Formula	System	Method	Remark	Result
H2 dissociation (H2* → 2 H*) on Ir(211) with 2.2 preadsorbed acac ligands per nm²	1.82 nm² cell, acac: acetylacetonate	harmonic transition-state theory on RPBE//rev-vdW-DF2	it may split as it lands; the saddle is mainly another motion than the bond's breaking	decadic logarithm of the forward rate coefficient in s⁻¹ at 200 °C 7.9; decadic logarithm of the forward rate coefficient in s⁻¹ at 300 °C 8.5; decadic logarithm of the forward rate coefficient in s⁻¹ at 400 °C 9.0
the reaction Al(CH3)ClI* → Al(CH3)Cl* + I* on Al/Cu-terminated η2-CuAl(001) (axes b < c < a)	-	harmonic transition-state theory on optB88-vdW//rev-vdW-DF2	the same calculation in rev-vdW-DF2 missed its lab check on barriers	decadic logarithm of the forward rate coefficient in s⁻¹ at 200 °C 8.4; decadic logarithm of the forward rate coefficient in s⁻¹ at 300 °C 9.2; decadic logarithm of the forward rate coefficient in s⁻¹ at 400 °C 9.7; 300 °C reverse rate constant per site at unit coverages, log10(k/s⁻¹) 8.8; log10 of the reactive sticking coefficient at 300 °C 0.0
the reaction Ni(CH2CHCH2)(Cp)* + H* → Ni(Cp)* + CH3CHCH2* on Al-terminated NiAl(100)	-	harmonic transition-state theory on optB88-vdW//rev-vdW-DF2	the same calculation in rev-vdW-DF2 missed its lab check on barriers; no saddle was found on the path	log10 of the forward rate coefficient in s⁻¹ per surface site at 200 °C, for unit coverages of the reactants 2.7; log10 of the forward rate coefficient in s⁻¹ per surface site at 300 °C, for unit coverages of the reactants 4.6; log10 of the forward rate coefficient in s⁻¹ per surface site at 400 °C, for unit coverages of the reactants 5.9; 300 °C reverse rate constant per site at unit coverages, log10(k/s⁻¹) -2.5
SiH2I2* → SiHI2* + H* on NiSi(111) (Ni/Si-terminated) with 1.9 nm⁻² of preadsorbed N,N'-dimethylacetamidinate	1.54 nm² cell, Me-amd: N,N'-dimethylacetamidinate	harmonic transition-state theory on optB88-vdW//rev-vdW-DF2	the same calculation in rev-vdW-DF2 missed its lab check on clean surfaces' barriers; a pose with a barely broken bond is lower; an adsorbed state may be short-lived; it may split as it lands; the layer rearranges into a higher form than its reference, and a lower one may exist; the search may have missed a lower arrangement of the layer; getting through the layer probably has a higher barrier; only an estimate, as no saddle converged	decadic logarithm of the forward rate coefficient in s⁻¹ at 200 °C 9.8; decadic logarithm of the forward rate coefficient in s⁻¹ at 300 °C 10.4; decadic logarithm of the forward rate coefficient in s⁻¹ at 400 °C 10.8
reaction AlF3* → AlF2* + F* on Al-terminated D023-ZrAl3(110)	-	harmonic transition-state theory on RPBE//rev-vdW-DF2	-	decadic logarithm of the forward rate coefficient in s⁻¹ at 200 °C 8.3; decadic logarithm of the forward rate coefficient in s⁻¹ at 300 °C 9.1; decadic logarithm of the forward rate coefficient in s⁻¹ at 400 °C 9.8; 300 °C reverse rate constant per site at unit coverages, log10(k/s⁻¹) 10.9; log10 of the reactive sticking coefficient at 300 °C 0.0
elementary step SiH3CH3* → SiH2CH3* + H* on the Si-terminated (111) surface of NiSi2 at a preadsorbed Si coverage of 15.6 nm⁻²	cell cross-section 1.15 nm^2	harmonic transition-state theory on RPBE//rev-vdW-DF2	the reactant is unbound in this method, so this means little	decadic logarithm of the forward rate coefficient in s⁻¹ at 200 °C 1.6; decadic logarithm of the forward rate coefficient in s⁻¹ at 300 °C 3.3; decadic logarithm of the forward rate coefficient in s⁻¹ at 400 °C 4.6
the reaction Ti(CH3)2Cp2* → Ti(CH2)(CH3)Cp2* + H* on Si-terminated C54-TiSi2(111) precovered with 2.8 (Cp) per nm²	1.82 nm² cell	harmonic transition-state theory on r²SCAN+rVV10//rev-vdW-DF2	the same calculation in rev-vdW-DF2 missed its lab check on clean surfaces' barriers; the layer rearranges into a higher form than its reference, and a lower one may exist; may be too fast, as any rise to the separated fragments isn't counted	decadic logarithm of the forward rate coefficient in s⁻¹ at 200 °C 0.6; decadic logarithm of the forward rate coefficient in s⁻¹ at 300 °C 2.5; decadic logarithm of the forward rate coefficient in s⁻¹ at 400 °C 3.8
elementary step Pt(CH2CHCH2)2* → Pt(CH2CHCH2)(CH2CHCH)* + H* on the Cl-precovered (5.7 per nm²) Si-terminated PtSi(011) surface, axes b < a < c	cell cross-section 1.58 nm^2	harmonic transition-state theory on rev-vdW-DF2	this method missed its lab check on clean surfaces' barriers; the layer rearranges into a higher form than its reference, and a lower one may exist; the barrier may be too low, as DFT didn't follow the whole path; may be too fast, as any rise to the separated fragments isn't counted	decadic logarithm of the forward rate coefficient in s⁻¹ at 200 °C 4.2; decadic logarithm of the forward rate coefficient in s⁻¹ at 300 °C 5.7; decadic logarithm of the forward rate coefficient in s⁻¹ at 400 °C 6.8; log₁₀ of the reaction probability per gas-surface collision at 300 °C, without blocking by the layer -8.0
SiH3Cl* dissociation into SiH3* and Cl* on Si-terminated Mo3Si(110) with 17.0 preadsorbed O atoms per nm²	cell cross-section 1.35 nm^2	harmonic transition-state theory on rev-vdW-DF2	this method missed its lab check on clean surfaces' barriers; the surface itself rearranges; the layer rearranges into a lower form than its reference; it may split as it lands; the layer has a lower arrangement that the search missed; the barrier may be too high, as the path starts above the reactants' lowest state; counts from the reactant's rearranged layer; the top may be too high, as its layer is in a higher form than the reactant's; the search may have missed a lower arrangement of the layer; may include a further rebuilding of the surface	decadic logarithm of the forward rate coefficient in s⁻¹ at 200 °C -19.0; decadic logarithm of the forward rate coefficient in s⁻¹ at 300 °C -13.7; decadic logarithm of the forward rate coefficient in s⁻¹ at 400 °C -10.0
reaction Al(EtCp)* → Al* + (EtCp)* on Al-terminated Ni2Al3(10-11)	-	harmonic transition-state theory on rev-vdW-DF2	this method missed its lab check on barriers; DFT didn't follow the whole path	decadic logarithm of the forward rate coefficient in s⁻¹ at 200 °C 5.8; decadic logarithm of the forward rate coefficient in s⁻¹ at 300 °C 6.8; decadic logarithm of the forward rate coefficient in s⁻¹ at 400 °C 7.4; 300 °C reverse rate constant per site at unit coverages, log10(k/s⁻¹) 1.1; log10 of the reactive sticking coefficient at 300 °C 0.0
MoF5* → MoF4* + F* step on Si-terminated t-MoSi2(112) at a N(CH3)2 precoverage of 3.2 nm⁻²	cell cross-section 1.24 nm^2	harmonic transition-state theory on r²SCAN+rVV10//rev-vdW-DF2	the same calculation in rev-vdW-DF2 missed its lab check on clean surfaces' barriers; an adsorbed state may be short-lived; it may split as it lands; no saddle, as the path falls straight to the products; may be too fast, as any rise to the separated fragments isn't counted; further bonds break past the saddle	decadic logarithm of the forward rate coefficient in s⁻¹ at 200 °C 6.5; decadic logarithm of the forward rate coefficient in s⁻¹ at 300 °C 7.5; decadic logarithm of the forward rate coefficient in s⁻¹ at 400 °C 8.3
Co(CH2CHCH2)(CO)3* → Co(CO)3* + CH2CHCH2* on CH2CHCH2-precovered (2.6 nm⁻²) Co/Si-terminated CoSi(100)	cell cross-section 1.56 nm^2	harmonic transition-state theory on r²SCAN+rVV10//rev-vdW-DF2	the same calculation in rev-vdW-DF2 missed its lab check on clean surfaces' barriers; the slab's lower magnetic state isn't used; may be too fast, as any rise to the separated fragments isn't counted	decadic logarithm of the forward rate coefficient in s⁻¹ at 200 °C 0.1; decadic logarithm of the forward rate coefficient in s⁻¹ at 300 °C 2.6; decadic logarithm of the forward rate coefficient in s⁻¹ at 400 °C 4.3
Mo(N(CH3)2)4* → Mo(CH3NCH2)(N(CH3)2)3* + H* over Mo(321) at 6.6 preadsorbed CO per nm²	cell cross-section 1.67 nm^2	harmonic transition-state theory on RPBE//rev-vdW-DF2	the layer rearranges into a higher form than its reference, and a lower one may exist; may be too fast, as any rise to the separated fragments isn't counted; the reactant is unbound in this method, so this means little	decadic logarithm of the forward rate coefficient in s⁻¹ at 200 °C 6.8; decadic logarithm of the forward rate coefficient in s⁻¹ at 300 °C 7.9; decadic logarithm of the forward rate coefficient in s⁻¹ at 400 °C 8.7
carbon-depositing step CCC* → C2* + C* on mixed cobalt/silicon-terminated CoSi2(110)	-	harmonic transition-state theory on r²SCAN+rVV10//rev-vdW-DF2	the same calculation in rev-vdW-DF2 missed its lab check on barriers	decadic logarithm of the forward rate coefficient in s⁻¹ at 200 °C -6.7; decadic logarithm of the forward rate coefficient in s⁻¹ at 300 °C -3.2; decadic logarithm of the forward rate coefficient in s⁻¹ at 400 °C -0.8; 300 °C reverse rate constant per site at unit coverages, log10(k/s⁻¹) -0.1
reaction Rh(acac)(cod)* → Rh(CH3C(O)CHC(CH2)O)(cod)* + H* on Rh(211) precovered with 11.2 B per nm²	1.78 nm² cell, acac: acetylacetonate, cod: 1,5-cyclooctadiene	harmonic transition-state theory on RPBE//rev-vdW-DF2	the surface itself rearranges; may be too fast, as any rise to the separated fragments isn't counted; the reactant is unbound in this method, so this means little	decadic logarithm of the forward rate coefficient in s⁻¹ at 200 °C 7.2; decadic logarithm of the forward rate coefficient in s⁻¹ at 300 °C 8.1; decadic logarithm of the forward rate coefficient in s⁻¹ at 400 °C 8.8
step in which adsorbed RuCl2(CO)3 and adsorbed AlCl3 react to give adsorbed RuCl(CO)3 and adsorbed AlCl4 on Al/Ru-terminated RuAl(110)	-	harmonic transition-state theory on r²SCAN+rVV10//rev-vdW-DF2	the same calculation in rev-vdW-DF2 missed its lab check on barriers; a much lower path may exist; the slab's lower magnetic state isn't used	log10 of the forward rate coefficient in s⁻¹ per surface site at 200 °C, for unit coverages of the reactants -8.7; log10 of the forward rate coefficient in s⁻¹ per surface site at 300 °C, for unit coverages of the reactants -5.0; log10 of the forward rate coefficient in s⁻¹ per surface site at 400 °C, for unit coverages of the reactants -2.4; 300 °C reverse rate constant per site at unit coverages, log10(k/s⁻¹) -6.0
reaction dmap* → CH3N(CH3)CH2C(CH3)O* + H* on Al/Cu-terminated θ-CuAl2(101)	dmap: 1-dimethylamino-2-propoxide	harmonic transition-state theory on rev-vdW-DF2	this method missed its lab check on barriers; the barrier may be too low, as DFT didn't follow the whole path	decadic logarithm of the forward rate coefficient in s⁻¹ at 200 °C -2.6; decadic logarithm of the forward rate coefficient in s⁻¹ at 300 °C 0.2; decadic logarithm of the forward rate coefficient in s⁻¹ at 400 °C 2.2; 300 °C reverse rate constant per site at unit coverages, log10(k/s⁻¹) 5.4
the reaction Al(EtCp)I2* → AlI2* + (EtCp)* on Al/Co-terminated CoAl(110)	-	harmonic transition-state theory on optB88-vdW//rev-vdW-DF2	the same calculation in rev-vdW-DF2 missed its lab check on barriers; a bond is so stretched that an adsorbate may be little more than its pieces; an adsorbate's ring lies on the surface, and has nearly left its metal; the program warned about an electronic state; the barrier may be far too high, as the path may not begin at the reactant's lowest pose	decadic logarithm of the forward rate coefficient in s⁻¹ at 200 °C -0.9; decadic logarithm of the forward rate coefficient in s⁻¹ at 300 °C 1.7; decadic logarithm of the forward rate coefficient in s⁻¹ at 400 °C 3.5
reaction Ti(N(CH3)2)3(Cp)* → Ti(N(CH3)2)2(Cp)* + N(CH3)2* on Si-terminated TiSi(210) (axes b < c < a)	-	harmonic transition-state theory on RPBE//rev-vdW-DF2	the reactant is unbound in this method, so this means little	decadic logarithm of the forward rate coefficient in s⁻¹ at 200 °C 1.5; decadic logarithm of the forward rate coefficient in s⁻¹ at 300 °C 3.3; decadic logarithm of the forward rate coefficient in s⁻¹ at 400 °C 4.6
reaction Si(CH3)(N(C(CH3)(NCH3))(CH3))* → SiN(C(CH3)(NCH3))(CH3)* + CH3* on Ni(111)	-	harmonic transition-state theory on RPBE//rev-vdW-DF2	-	decadic logarithm of the forward rate coefficient in s⁻¹ at 200 °C 3.0; decadic logarithm of the forward rate coefficient in s⁻¹ at 300 °C 4.8; decadic logarithm of the forward rate coefficient in s⁻¹ at 400 °C 6.0; 300 °C reverse rate constant per site at unit coverages, log10(k/s⁻¹) 5.8
the reaction Hf(N(CH3)2)2(NH3)* → Hf(HN(CH3)2)(N(CH3)2)(NH2)* on Hf/N-terminated HfN(100)	-	harmonic transition-state theory on rev-vdW-DF2	this method missed its lab check on barriers; further bonds break past the saddle	decadic logarithm of the forward rate coefficient in s⁻¹ at 200 °C 3.1; decadic logarithm of the forward rate coefficient in s⁻¹ at 300 °C 4.8; decadic logarithm of the forward rate coefficient in s⁻¹ at 400 °C 5.9; log10 of the reverse rate constant in s⁻¹ at 300 °C 4.9
*N2H4 → *NH2NH + *H on NH*-precovered Ru(10-15), 8.9 NH* nm⁻²	cell cross-section 1.35 nm^2	harmonic transition-state theory on rev-vdW-DF2	this method missed its lab check on clean surfaces' barriers	decadic logarithm of the forward rate coefficient in s⁻¹ at 200 °C 7.0; decadic logarithm of the forward rate coefficient in s⁻¹ at 300 °C 7.9; decadic logarithm of the forward rate coefficient in s⁻¹ at 400 °C 8.6; 300 °C reverse rate constant per site at unit coverages, log10(k/s⁻¹) 6.0
CH3CNH* dissociation to CH2CNH* + H* at the (111) surface of platinum	-	harmonic transition-state theory on optB88-vdW//rev-vdW-DF2	the same calculation in rev-vdW-DF2 missed its lab check on barriers	decadic logarithm of the forward rate coefficient in s⁻¹ at 200 °C -1.2; decadic logarithm of the forward rate coefficient in s⁻¹ at 300 °C 1.1; decadic logarithm of the forward rate coefficient in s⁻¹ at 400 °C 2.8; 300 °C reverse rate constant per site at unit coverages, log10(k/s⁻¹) 6.4
elementary step SiH4* → SiH3* + H* on the Cl-precovered (8.9 per nm²) Si-terminated IrSi(011) surface, axes b < a < c	cell cross-section 1.57 nm^2	harmonic transition-state theory on optB88-vdW//rev-vdW-DF2	the same calculation in rev-vdW-DF2 missed its lab check on clean surfaces' barriers	decadic logarithm of the forward rate coefficient in s⁻¹ at 200 °C 4.0; decadic logarithm of the forward rate coefficient in s⁻¹ at 300 °C 5.0; decadic logarithm of the forward rate coefficient in s⁻¹ at 400 °C 5.7; 300 °C reverse rate constant per site at unit coverages, log10(k/s⁻¹) -1.6